Computed values

Crystal	Space group	Theory	Remark	Top optical phonon [cm-1]
PbSe₂	I4/mcm	GFN1-xTB (tight binding)	without LO-TO splitting	301